First-principles data

Formula & Symmetry & System & Theory & Remark & A$_{iso}$(⁸⁹Y) [MHz] & Anisotropic ⁸⁹Y hyperfine parameter b (A∥ = a + 2b) [MHz] \\
\hline
cubic yttrium sesquioxide & Ia$\bar{3}$, cubic & vacancy on the oxygen sublattice, charge -1, spin 1/2, about C1 symmetry, nucleus: Y with 5 O at 2.28 to 2.30 Å, 4.0 Å from the atom with the most spin & DD-PBE0 on HSE06 geometries & hardly checked against measurements for such a metal; the orbital term is left out, and may be large; the isotropic part lacks core polarization & -50.8 & -2.57 \\